{"formula": "CTa", "sg": "Fm-3m, #225", "case": "W solute, rich limits set by the pure elements or spontaneous vacancies, ignoring other compounds", "xc": "r²SCAN", "remark": "not checked against measurements", "equilibrium activation energy of diffusion as an interstitial, from its most stable site (Ta-rich) [eV]": 11.10, "equilibrium activation energy of diffusion as an interstitial, from its most stable site (C-rich) [eV]": 11.73}
{"formula": "Ta", "sg": "Im-3m", "case": "dissolved Mn", "xc": "PBEsol on r²SCAN geometries", "remark": "the same calculation in r2SCAN missed its lab check; this route is in doubt", "equilibrium activation energy of diffusion as an interstitial, from its most stable site [eV]": 3.28}
{"formula": "NZr", "sg": "Fm-3m, #225", "case": "Mo solute, rich limits set by the pure elements or spontaneous vacancies, ignoring other compounds", "xc": "r²SCAN", "remark": "not checked against measurements", "equilibrium activation energy of diffusion as an interstitial, from its most stable site (Zr-rich) [eV]": 8.36, "equilibrium activation energy of diffusion as an interstitial, from its most stable site (N-rich) [eV]": 10.57}
{"formula": "WSi2", "sg": "I4/mmm", "case": "dissolved Al, rich limits set by the pure elements or spontaneous vacancies, ignoring other compounds", "xc": "optB86b-vdW on r²SCAN geometries", "remark": "not checked against measurements; may not be converged with the cell's size; this route is in doubt", "equilibrium activation energy of diffusion as an interstitial, from its most stable site (W-rich) [eV]": 7.05, "equilibrium activation energy of diffusion as an interstitial, from its most stable site (Si-rich) [eV]": 6.59}
{"formula": "B2Zr", "sg": "P6/mmm, #191", "case": "Cu solute, rich limits set by the pure elements or spontaneous vacancies, ignoring other compounds", "xc": "r²SCAN", "remark": "not checked against measurements; may not be converged with the cell's size; this route is in doubt", "equilibrium activation energy of diffusion as an interstitial, from its most stable site (Zr-rich) [eV]": 8.31, "equilibrium activation energy of diffusion as an interstitial, from its most stable site (B-rich) [eV]": 7.36}
{"formula": "NiSi", "sg": "Pnma", "case": "dissolved Li, rich limits set by the pure elements or spontaneous vacancies, ignoring other compounds", "xc": "PBEsol on r²SCAN geometries", "remark": "not checked against measurements", "equilibrium activation energy of diffusion as an interstitial, from its most stable site (Ni-rich) [eV]": 3.34, "equilibrium activation energy of diffusion as an interstitial, from its most stable site (Si-rich) [eV]": 2.31}
{"formula": "TiN", "sg": "Fm-3m", "case": "dissolved Zn, rich limits set by the pure elements or spontaneous vacancies, ignoring other compounds", "xc": "r²SCAN", "remark": "not checked against measurements", "equilibrium activation energy of diffusion as an interstitial, from its most stable site (Ti-rich) [eV]": 7.53, "equilibrium activation energy of diffusion as an interstitial, from its most stable site (N-rich) [eV]": 9.74}
{"formula": "NW", "sg": "Pm-3m, #221", "case": "Mo solute, rich limits set by the pure elements or spontaneous vacancies, ignoring other compounds", "xc": "PBEsol on r²SCAN geometries", "remark": "not checked against measurements; this route is in doubt", "equilibrium activation energy of diffusion as an interstitial, from its most stable site (W-rich) [eV]": 5.72, "equilibrium activation energy of diffusion as an interstitial, from its most stable site (N-rich) [eV]": 6.81}
{"formula": "Nb", "sg": "Im-3m, #229", "case": "Ru solute", "xc": "optB86b-vdW on r²SCAN geometries", "remark": "the same calculation in r2SCAN missed its lab check", "equilibrium activation energy of diffusion as an interstitial, from its most stable site [eV]": 3.74}
{"formula": "Ta2N", "sg": "P-31m", "case": "dissolved Ru, rich limits set by the pure elements or spontaneous vacancies, ignoring other compounds", "xc": "optB86b-vdW on r²SCAN geometries", "remark": "not checked against measurements; a lower, disordered structure isn't counted; this route is in doubt", "equilibrium activation energy of diffusion as an interstitial, from its most stable site (Ta-rich) [eV]": 5.02, "equilibrium activation energy of diffusion as an interstitial, from its most stable site (N-rich) [eV]": 6.57}
{"formula": "TiC", "sg": "Fm-3m", "case": "dissolved Mg, rich limits set by the pure elements or spontaneous vacancies, ignoring other compounds", "xc": "r²SCAN", "remark": "not checked against measurements", "equilibrium activation energy of diffusion as an interstitial, from its most stable site (Ti-rich) [eV]": 6.19, "equilibrium activation energy of diffusion as an interstitial, from its most stable site (C-rich) [eV]": 6.99}
{"formula": "TaN", "sg": "P-6m2", "case": "dissolved Ti, rich limits set by the pure elements or spontaneous vacancies, ignoring other compounds", "xc": "optB86b-vdW on r²SCAN geometries", "remark": "not checked against measurements; this route is in doubt", "equilibrium activation energy of diffusion as an interstitial, from its most stable site (Ta-rich) [eV]": 13.50, "equilibrium activation energy of diffusion as an interstitial, from its most stable site (N-rich) [eV]": 16.16}
{"formula": "Ti", "sg": "P63/mmc, #194", "case": "Mn solute", "xc": "r²SCAN", "remark": "this method missed its lab check", "equilibrium activation energy of diffusion as an interstitial, from its most stable site [eV]": 1.82}
{"formula": "NTi2", "sg": "P42/mnm, #136", "case": "Cu solute, rich limits set by the pure elements or spontaneous vacancies, ignoring other compounds", "xc": "RPBE on r²SCAN geometries", "remark": "not checked against measurements", "equilibrium activation energy of diffusion as an interstitial, from its most stable site (Ti-rich) [eV]": 0.78, "equilibrium activation energy of diffusion as an interstitial, from its most stable site (N-rich) [eV]": 2.35}
{"formula": "NNb2", "sg": "P-31m, #162", "case": "Co solute, rich limits set by the pure elements or spontaneous vacancies, ignoring other compounds", "xc": "optB86b-vdW on r²SCAN geometries", "remark": "not checked against measurements; this route is in doubt", "equilibrium activation energy of diffusion as an interstitial, from its most stable site (Nb-rich) [eV]": 2.10, "equilibrium activation energy of diffusion as an interstitial, from its most stable site (N-rich) [eV]": 3.67}